Simulation summary

Compound, Space group, Theory, Remark, Formation energy per atom [eV per atom]
trigonal Hf3 Ni1 Pt2 Si3, P3m1, WC, doubtful: it includes the strain energy of another functional's geometry, -0.94
hexagonal Cd1 Ge2 Mn3, P6/mmm, SevenNet-0 (machine-learned potential), -, 0.00
tetragonal Au3 Ga4 Pd1 Y2, P-4m2, hybrid DFT (HSE06), -, -0.74
rhombohedral Ag1 Se8 W6, R-3, DFT-PBEsol, -, -0.30